Computed values

We ran optB86b-vdW on Li2ZrO3 (Cmmm) and found that its cell volume per atom is 10.8 Å3/atom.